Computed values

Crystal	System	Functional	Computed energy gap [eV]
SnZnSSe	sheet, -2% uniaxial strain in its plane, at right angles to a shortest lattice vector	HSE06 hybrid DFT	0.6